Calculated properties

According to r²SCAN+rVV10, monoclinic Ho(NO3)3 (P2_1/c, monoclinic) has a mean Bader basin volume (Ho) of 12.3 Å³, a mean Bader basin volume (N) of 5.7 Å³ and a mean Bader basin volume (O) of 14.0 Å³.
According to r²SCAN+U, triclinic Tb2CuGe4O12 (P-1, triclinic) has a mean Bader basin volume (Tb) of 14.0 Å³, a mean Bader basin volume (Cu) of 10.6 Å³, a mean Bader basin volume (Ge) of 7.8 Å³ and a mean Bader basin volume (O) of 15.2 Å³.
At the r²SCAN+U+rVV10 level, monoclinic KAgCoCl5 (C2/c, monoclinic) shows a mean Bader basin volume (K) of 21.4 Å³, a mean Bader basin volume (Ag) of 16.8 Å³, a mean Bader basin volume (Co) of 12.8 Å³ and a mean Bader basin volume (Cl) of 31.0 Å³.
At the r²SCAN+rVV10 level, NaAg2SbBr8 (P2/m) shows a mean Bader basin volume (Na) of 9.1 Å³, a mean Bader basin volume (Ag) of 18.7 Å³, a mean Bader basin volume (Sb) of 18.0 Å³ and a mean Bader basin volume (Br) of 35.2 Å³.
At the r²SCAN+U level, monoclinic CaVSiO5 (C2/c, monoclinic) shows a mean Bader basin volume (Ca) of 11.7 Å³, a mean Bader basin volume (V) of 6.8 Å³, a mean Bader basin volume (Si) of 2.8 Å³ and a mean Bader basin volume (O) of 13.7 Å³.
According to r2SCAN, Ca5Ga2Sn (I4/mcm) has a mean Bader basin volume (Ca) of 17.3 Å³, a mean Bader basin volume (Ga) of 42.4 Å³ and a mean Bader basin volume (Sn) of 67.8 Å³.
According to r2SCAN, Sr2Cu4GeSb3 (P-4m2) has a mean Bader basin volume (Sr) of 19.0 Å³, a mean Bader basin volume (Cu) of 16.4 Å³, a mean Bader basin volume (Ge) of 22.6 Å³ and a mean Bader basin volume (Sb) of 29.1 Å³.
At the r2SCAN level, rhombohedral Cs3MoReO8 (R3m, rhombohedral) shows a mean Bader basin volume (Cs) of 34.6 Å³, a mean Bader basin volume (Mo) of 11.5 Å³, a mean Bader basin volume (Re) of 12.1 Å³ and a mean Bader basin volume (O) of 19.1 Å³.
At the r2SCAN level, Nb6PtC4 (Cmcm) shows a mean Bader basin volume (Nb) of 12.4 Å³, a mean Bader basin volume (Pt) of 23.4 Å³ and a mean Bader basin volume (C) of 11.8 Å³.
At the r2SCAN level, orthorhombic PtAl2 (platinum dialuminide) (Pnma, orthorhombic) shows a mean Bader basin volume (Pt) of 33.2 Å³ and a mean Bader basin volume (Al) of 6.6 Å³.
According to r²SCAN+rVV10, triclinic CeSe2Br2 (P-1, triclinic) has a mean Bader basin volume (Ce) of 18.7 Å³, a mean Bader basin volume (Se) of 31.8 Å³ and a mean Bader basin volume (Br) of 36.4 Å³.
According to r2SCAN, Ca2RuZn2 (Immm) has a mean Bader basin volume (Ca) of 15.0 Å³, a mean Bader basin volume (Ru) of 32.1 Å³ and a mean Bader basin volume (Zn) of 22.8 Å³.
According to r2SCAN, tetragonal Pd5AlP (P4/mmm, tetragonal) has a mean Bader basin volume (Pd) of 16.5 Å³, a mean Bader basin volume (Al) of 7.5 Å³ and a mean Bader basin volume (P) of 12.4 Å³.
According to r2SCAN, monoclinic Y5Te (Cm, monoclinic) has a mean Bader basin volume (Y) of 31.0 Å³ and a mean Bader basin volume (Te) of 38.8 Å³.
According to r2SCAN, tetragonal CrIr4Ga3 (P4/mmm, tetragonal) has a mean Bader basin volume (Cr) of 9.1 Å³, a mean Bader basin volume (Ir) of 18.0 Å³ and a mean Bader basin volume (Ga) of 9.8 Å³.
At the r²SCAN+U level, tetragonal NiIrSbO6 (P4_2nm, tetragonal) shows a mean Bader basin volume (Ni) of 8.4 Å³, a mean Bader basin volume (Ir) of 11.3 Å³, a mean Bader basin volume (Sb) of 9.3 Å³ and a mean Bader basin volume (O) of 11.4 Å³.
According to r2SCAN, Pb(OH)Cl (Pnma) has a mean Bader basin volume (Pb) of 23.1 Å³, a mean Bader basin volume (O) of 14.7 Å³, a mean Bader basin volume (H) of 2.4 Å³ and a mean Bader basin volume (Cl) of 30.2 Å³.
At the r2SCAN level, Pd5Sb2Te2 (C2/m) shows a mean Bader basin volume (Pd) of 19.1 Å³, a mean Bader basin volume (Sb) of 21.7 Å³ and a mean Bader basin volume (Te) of 27.6 Å³.
According to r2SCAN, tetragonal Ca2RuIr3Ga4 (P-4m2, tetragonal) has a mean Bader basin volume (Ca) of 13.4 Å³, a mean Bader basin volume (Ru) of 20.3 Å³, a mean Bader basin volume (Ir) of 25.9 Å³ and a mean Bader basin volume (Ga) of 14.3 Å³.
According to r2SCAN, rhombohedral Ca2YCu2Al7 (R-3m, rhombohedral) has a mean Bader basin volume (Ca) of 14.2 Å³, a mean Bader basin volume (Y) of 16.9 Å³, a mean Bader basin volume (Cu) of 22.5 Å³ and a mean Bader basin volume (Al) of 19.2 Å³.
At the r2SCAN level, cubic Sr2MgNbO6 (Fm-3m, cubic) shows a mean Bader basin volume (Sr) of 16.4 Å³, a mean Bader basin volume (Mg) of 4.3 Å³, a mean Bader basin volume (Nb) of 8.5 Å³ and a mean Bader basin volume (O) of 13.8 Å³.
At the r2SCAN level, cubic ZnAl3 (Pm-3m, cubic) shows a mean Bader basin volume (Zn) of 17.3 Å³ and a mean Bader basin volume (Al) of 15.1 Å³.
According to r2SCAN, triclinic Rb4Nb2Si8O23 (P-1, triclinic) has a mean Bader basin volume (Rb) of 27.0 Å³, a mean Bader basin volume (Nb) of 9.1 Å³, a mean Bader basin volume (Si) of 2.7 Å³ and a mean Bader basin volume (O) of 17.3 Å³.
At the r²SCAN+rVV10 level, tetragonal Cs2IBr7 (I4/mmm, tetragonal) shows a mean Bader basin volume (Cs) of 45.8 Å³, a mean Bader basin volume (I) of 26.6 Å³ and a mean Bader basin volume (Br) of 39.9 Å³.